## N vacancy near the interface of SiO₂ on the polar faces of GaN, d = 5.9 Å from interface 2 into GaN, (0001̄) N-face of GaN abutting SiO₂, NN: 4 Ga
TASK results
remark: one site in one model; the same calculation in HSE06 missed its lab check
(+1/0) charge transition level above the VBM of GaN: 2.58 eV
(0/-1) charge transition level above the VBM of GaN: 2.63 eV

## N-vacancy defect near the interface between Al₂O₃ and GaN(0001), 1.5 Å inside GaN from interface 1, Al₂O₃/GaN on the (0001) Ga face
TASK results
remark: one site in one model; a metastable level in HSE06; the same calculation in HSE06 missed its lab check
(0/-1) charge transition level above the VBM of GaN: 2.29 eV

## missing nitrogen atom near the interface of Al₀.₂₅Ga₀.₇₅N coherently grown on GaN(0001), 1.6 Å into the Al0.25Ga0.75N from interface 2, the N face, (000-1), of GaN against Al0.25Ga0.75N, at a site bonded to 1 Al + 3 Ga
HSE06 results
remark: one site in one model; one charge is only metastable; this method missed its lab check
(0/-1) charge transition level above the VBM of GaN: 3.28 eV
energy from the 0/-1 defect transition level up to the GaN CBM: -0.07 eV
(0/-1) charge transition level above the VBM of Al₀.₂₅Ga₀.₇₅N: 3.50 eV
energy from the 0/-1 defect transition level up to the Al₀.₂₅Ga₀.₇₅N CBM: 0.21 eV

## N3≡Ga• dangling bond near the Si₃N₄/GaN polar-face interfaces, 0.6 Å inside GaN from interface 1, Si₃N₄/GaN on the (0001) Ga face
HSE06 results
remark: one site in one model; the defect moves or rebonds away from this site; this method failed its lab check on Si and SiC
(+1/-1) charge transition level above the VBM of GaN: 2.44 eV